Computed values

r²SCAN+SOC predicts that YScPt4Zn6 intermetallic [Immm] (remark: doubtful: it includes the strain energy of another functional's geometry) has an energy of mixing from ScPt2Zn3 and YPt2Zn3 in the P6/mmm structure of 2.881 meV/atom.